Calculated properties

| Formula | Symmetry | Case | Functional | Result |
|---|---|---|---|---|
| hexagonal Sr2NiCuAs2 | #187 | constrained to the Sr2NiCuP2 lattice | HSE06 | theoretical E_gap 0.00 eV |
| cubic ScAuCo4 | #216 | - | PBEsol | minimum optical phonon frequency ω_min at the Γ point (imaginary modes negative) 115.1 cm-1 |
| ScBr2Cl | C2/m | - | r²SCAN+D3(BJ) | formation energy per atom -2.28 eV atom⁻¹ |
| trigonal Hf2Sn3S10 | #164 | - | LDA | mean atomic volume 21.0 Å³ per atom |